First-principles data

Q: What does PBEsol on HSE06 geometries give for substitutional Ni on the Si site (NiSi) in 4H-silicon carbide (4H polytype, charge 0, spin 1, on the hexagonal site of Si, about Cs symmetry, nucleus: Si with 4 C at 1.87 to 1.89 Å, 3.11 Å from the atom with the most spin, mean of 2 alike)?
A: The Voronoi spin population of the atom is 0.018 electrons.

Task: estimate the DD-PBE0 on HSE06 geometries result for a pair made of a substitutional Ge atom and a C interstitial (Ge_Si–Cᵢ) in silicon (charge -1, spin 1/2, about Cs symmetry, nucleus: Si with 1 C at 1.76 Å and 2 Si at 2.28 Å, with the most spin).
Answer: Voronoi spin population of the atom 0.345 electrons

Task: estimate the PBEsol on HSE06 geometries result for Sn on Si's site in α-quartz SiO2 (space group P3221) (charge -1, spin 1/2, about C1 symmetry, nucleus: Si with 4 O at 1.57 to 1.63 Å, 3.37 Å from the atom with the most spin) (remark: a lower, rearranged state exists).
Answer: Voronoi spin population of the atom 0.004 electrons

Task: estimate the DD-PBE0 on HSE06 geometries result for a pair made of substitutional C on the O site and substitutional C on the O site (CO–CO) in monoclinic hafnia (charge +1, spin 1/2, on the O site with 3 Hf at a mean 2.08 Å and the O site with 3 Hf at a mean 2.08 Å, about C1 symmetry, nucleus: Hf with 6 O at 2.04 to 2.25 Å and 1 C at 2.33 Å, 3.25 Å from the atom with the most spin).
Answer: Voronoi spin population of the atom 0.052 electrons

Task: estimate the DD-PBE0 on HSE06 geometries result for a pair made of substitutional P on the Ge site and a vacant Si site (PGe–VSi) in zinc-blende Si₀.₅Ge₀.₅ (space group F4̄3m) (an ordered alloy, charge -1, spin 1, about C3v symmetry, nucleus: Ge with 3 Si at 2.41 to 2.43 Å, with the most spin, mean of 3 alike) (remark: the ground state is unsure).
Answer: Voronoi spin population of the atom 0.273 electrons

Task: estimate the HSE06 result for Ti on Si's site next to a vacancy of N in beta-Si3N4 (space group P63/m) (charge -3, spin 1, on the N site with 3 Si at a mean 1.74 Å, about Cs symmetry, nucleus: Si with 4 N at 1.67 to 1.77 Å, 2.95 Å from the atom with the most spin, mean of 2 alike) (remark: the ground state is unsure).
Answer: Voronoi spin population of the atom 0.024 electrons, s contribution to the site's PAW-sphere spin magnetisation 0.002 electrons, l = 1 component of the spin population in the atom's PAW sphere 0.003 electrons and integrated d spin density inside the atomic PAW sphere 0.004 electrons

Q: What does r2SCAN on HSE06 geometries give for a C self-interstitial (Cᵢ) in cubic diamond (carbon) (charge -1, spin 1/2, about C2v symmetry, nucleus: C with 4 C at 1.41 to 1.58 Å, 1.41 Å from the atom with the most spin, mean of 2 alike)?
A: The Voronoi spin population of the atom is -0.007 electrons.

Task: estimate the PBEsol on HSE06 geometries result for a Ga self-interstitial (Gaᵢ) in gallium phosphide (charge 0, spin 1/2, about Cs symmetry, nucleus: Ga with 3 P at 2.30 to 2.43 Å and 1 Ga at 2.67 Å, part of the defect and with the most spin) (remark: this charge is never the stable one; the state is in doubt).
Answer: Voronoi spin population of the atom 0.291 electrons

Q: What does PBEsol on HSE06 geometries give for substitutional Sn on the Zn site (SnZn) in zinc oxide (charge +1, spin 1/2, about C3v symmetry, nucleus: Sn with 4 O at 2.01 to 2.02 Å, part of the defect and with the most spin) (remark: probably depends on the cell's size)?
A: The Voronoi spin population of the atom is 0.103 electrons.